Calculated properties

r2SCAN with HSE06 band edges run on SiO2 on Si0.75Ge0.25(001) (remark: the glass was annealed by switching bonds; this method missed its lab check) finished: barrier from the valence band of the semiconductor to the conduction band of the insulator = 3.40 eV
r2SCAN with dielectric-dependent hybrid r2SCAN band edges run on amorphous SiO2 on Si(001) (remark: a learned potential made the glass; doubtful; this method failed its lab check) finished: barrier from the valence band of the semiconductor to the conduction band of the insulator = 4.73 eV
r2SCAN with dielectric-dependent hybrid r2SCAN band edges run on amorphous SiO2 on 4H-SiC(0001) (remark: a learned potential made the glass; doubtful; this method failed its lab check) finished: barrier from the valence band of the semiconductor to the conduction band of the insulator = 6.21 eV